crystal & space group & system & functional & remark & result \\
\hline
α-quartz SiO2 & P3221 & Ga on Si's site next to Mg on Si's site, charge 0, spin 1/2, about C1 symmetry, nucleus: Si with 4 O at 1.56 to 1.64 Å, 3.96 Å from the atom with the most spin & HSE06 hybrid DFT & - & Voronoi spin population of the atom 0.000 electrons \\
4H-silicon carbide & - & pair made of interstitial F and Be at the Si position, 4H polytype, charge 0, spin 1/2, on the hexagonal site of Si, about Cs symmetry, nucleus: Si with 4 C at 1.88 to 1.89 Å, 4.54 Å from the atom with the most spin & HSE06 hybrid DFT & - & Voronoi spin population of the atom 0.009 electrons; s contribution to the site's PAW-sphere spin magnetisation 0.001 electrons; PAW-sphere p spin population of the atom 0.004 electrons; atomic d spin population ρ$_{d}$ (PAW sphere) 0.001 electrons \\
cubic Y2O3 & Ia-3 & F on O's site next to Hf on Y's site, charge -1, spin 1/2, on the Y site with 6 O at a mean 2.28 Å, about C1 symmetry, nucleus: Y with 6 O at 2.23 to 2.36 Å, 3.76 Å from the atom with the most spin & PBEsol on HSE06 geometries & - & Voronoi spin population of the atom 0.112 electrons \\
tetragonal rutile stannic oxide & - & pair made of Zn at the Sn position and Ta at the Sn position, charge 0, spin 1/2, about Cs symmetry, nucleus: Sn with 6 O at 2.01 to 2.14 Å, 2.14 Å from the atom with the most spin & DD-PBE0 on HSE06 geometries & - & Voronoi spin population of the atom -0.006 electrons \\
zinc-blende gallium(III) phosphide & F$\bar{4}$3m, No. 216 & Mn at the Ga position, charge 0, spin 2, about C3v symmetry, nucleus: Ga with 4 P at 2.36 to 2.37 Å, 3.86 Å from the atom with the most spin, mean of 3 alike & HSE06 hybrid DFT & - & Voronoi spin population of the atom 0.009 electrons; s contribution to the site's PAW-sphere spin magnetisation 0.006 electrons; PAW-sphere p spin population of the atom 0.007 electrons; atomic d spin population ρ$_{d}$ (PAW sphere) -0.004 electrons \\
monoclinic hafnia & P2$_{1}$/c, No. 14 & pair made of interstitial O and Nb at the Hf position, charge -2, spin 1/2, about C1 symmetry, nucleus: Hf with 8 O at 2.07 to 2.53 Å, 3.37 Å from the atom with the most spin & HSE06 hybrid DFT & - & Voronoi spin population of the atom 0.003 electrons; s contribution to the site's PAW-sphere spin magnetisation 0.001 electrons; atomic d spin population ρ$_{d}$ (PAW sphere) 0.002 electrons \\
Si$_{2}$N$_{2}$O (disilicon dinitride oxide) & Cmc2$_{1}$, No. 36 & pair made of P at the Si position and Al at the Si position, charge -1, spin 1/2, about C1 symmetry, nucleus: Si with 1 O at 1.62 Å and 3 N at 1.70 to 1.72 Å, 3.03 Å from the atom with the most spin & HSE06 hybrid DFT & this charge is never the stable one & Voronoi spin population of the atom 0.011 electrons; s contribution to the site's PAW-sphere spin magnetisation -0.001 electrons; PAW-sphere p spin population of the atom 0.002 electrons; atomic d spin population ρ$_{d}$ (PAW sphere) 0.004 electrons \\
monoclinic zirconium dioxide & - & pair made of Nb at the Zr position and Mg at the Zr position, charge -2, spin 1/2, about C1 symmetry, nucleus: Zr with 7 O at 2.06 to 2.28 Å, 3.44 Å from the atom with the most spin & PBEsol on HSE06 geometries & - & Voronoi spin population of the atom 0.014 electrons \\
zinc-blende GaAs & F-43m & O on As's site next to interstitial H, charge +1, spin 1/2, about Cs symmetry, nucleus: Ga with 4 As at 2.45 to 2.46 Å, 3.95 Å from the atom with the most spin & PBEsol on HSE06 geometries & this charge is never the stable one & Voronoi spin population of the atom 0.022 electrons \\
C (carbon) & Fd$\bar{3}$m, No. 227 & pair made of a substitutional O impurity and a substitutional B impurity, charge -2, spin 1/2, about C1 symmetry, nucleus: C with 3 C at 1.47 to 1.49 Å, with the most spin & r²SCAN on HSE06 geometries & - & Voronoi spin population of the atom 0.573 electrons \\
ordered Hf$_{0.5}$Zr$_{0.5}$O$_{2}$ & Pc, No. 7 & Sc at the Hf position, polar orthorhombic phase, Hf and Zr in alternate (001) planes, charge +1, spin 1, about C1 symmetry, nucleus: Hf with 7 O at 2.02 to 2.25 Å, 2.25 Å from the atom with the most spin & HSE06 hybrid DFT & a lower, rearranged state exists & Voronoi spin population of the atom -0.012 electrons; PAW-sphere p spin population of the atom -0.001 electrons; atomic d spin population ρ$_{d}$ (PAW sphere) -0.012 electrons \\
zinc-blende Si$_{0.5}$Ge$_{0.5}$ & - & Mn at the Si position, an ordered alloy, charge -1, spin 2, about Cs symmetry, nucleus: Ge with 3 Si at 2.36 to 2.40 Å and 1 Mn at 2.47 Å, 2.47 Å from the atom with the most spin, mean of 2 alike & PBEsol on HSE06 geometries & may be spin-contaminated & Voronoi spin population of the atom 0.008 electrons \\